Computed values

At the GGA-PBEsol level, ZnSiO3 (Imm2) (+1.2% uniaxial strain along [100]) shows a longest center-to-vertex distance in the Zn coordination polyhedron of 2.024 angstrom and a mean ε_trans of -0.260 %.